Simulation summary

formula & case & theory & remark & thermochemical threshold E_th(0 K) [eV] \\
\hline
gas-phase dissociative ionization e⁻ + PtMe3(NH2) → PtMe3 + NH2⁺ + 2 e⁻ & - & r²SCAN-D4//ωB97X-D3(BJ) & not checked against measurements & 13.54 \\
dissociative electron attachment to gas-phase Co(CO)(NO)(THF) yielding Co(CO)(NO)⁻ and tetrahydrofuran & thf: tetrahydrofuran & ωB97M-V//ωB97X-D3(BJ) & not checked against measurements; spin-contaminated & -0.48 \\
gas-phase dissociative ionization e⁻ + MnCp(CO)(SMe2) → MnCp(SMe2) + CO⁺ + 2 e⁻ & - & ωB97M-V//ωB97X-D3(BJ) & not checked against measurements & 15.21 \\
gas-phase dissociative electron attachment e⁻ + Zr(NHtBu)(OMe)3 → Zr(NHtBu)(OMe)2⁻ + OCH3 & - & PBE0-D3(BJ)//ωB97X-D3(BJ) & not checked against measurements & 4.49 \\
gas-phase dissociative electron attachment e⁻ + Se(tBu)2 → Se(tBu)⁻ + tBu & - & CCSD(T)//ωB97X-D3(BJ) & not checked against measurements & 0.51 \\
gas-phase dissociative ionization e⁻ + Pt(CO)2(NCMe) → Pt(CO)2 + MeCN⁺ + 2 e⁻ & NCMe: acetonitrile & PBE0-D3(BJ)//ωB97X-D3(BJ) & not checked against measurements & 12.33 \\
gas-phase ion-pair formation e⁻ + AlH2(NMe2) → AlH2⁻ + NMe2⁺ (rearranged) + e⁻ & - & PBE0-D3(BJ)//ωB97X-D3(BJ) & not checked against measurements & 8.74 \\
gas-phase dissociative electron attachment e⁻ + WCl5(NEt2) → WCl4(NEt2)⁻ + Cl & - & r²SCAN-D4//ωB97X-D3(BJ) & not checked against measurements & -0.11 \\
PtF⁺ + acac + 2 e⁻ dissociative-ionization channel of e⁻ + PtF(acac) in the gas phase & acac: acetylacetonato & ωB97M-V//ωB97X-D3(BJ) & not checked against measurements; includes a large, rough spin-orbit shift; a ground state's spin is unsure & 13.47 \\
the gas-phase dissociative ionization e⁻ + MnCp(CO)2(OH2) → MnCp(CO)(OH2)⁺ + CO + 2 e⁻ & - & PBE0-D3(BJ)//ωB97X-D3(BJ) & not checked against measurements & 6.85 \\
gas-phase dissociative electron attachment e⁻ + Cu(thd)2 → Cu(thd)⁻ + thd & thd: 2,2,6,6-tetramethyl-3,5-heptanedionato & PBE0-D3(BJ)//ωB97X-D3(BJ) & not checked against measurements & 2.86 \\
the gas-phase dissociative ionization e⁻ + Sc(iPr)Cl2 → Sc(iPr)Cl + Cl⁺ + 2 e⁻ & - & CCSD(T)//ωB97X-D3(BJ) & not checked against measurements & 18.34 \\